DFT results

1. Pm-3m Ca3BiN(110) on Fm-3m Na2Te(110): r²SCAN+rVV10 work of interfacial separation 0.583 J/m², shortest nearest-neighbor distance across the interface 3.09 angstrom, interfacial dipole -0.640 eV
2. PrHg (110) (Pm-3m)/Ta3B2 (100) (P4/mbm) stack: r²SCAN+rVV10 work of interfacial separation 3.20 J/m², shortest nearest-neighbor distance across the interface 2.75 angstrom, contact potential across the interface -0.875 eV
3. ZnIn2Se4 (100) (I-4)/ZnSe (100) (F-43m) stack, coincidence cell 2: r²SCAN+rVV10 work of interfacial separation 1.59 J/m², shortest nearest-neighbor distance across the interface 2.38 angstrom, interfacial dipole -0.598 eV
4. CaSc2O4 (001) (Pnma)/SnO2 (100) (P42/mnm) stack: r²SCAN+rVV10 work of interfacial separation 1.72 J/m², shortest nearest-neighbor distance across the interface 2.03 angstrom, interfacial dipole -1.25 eV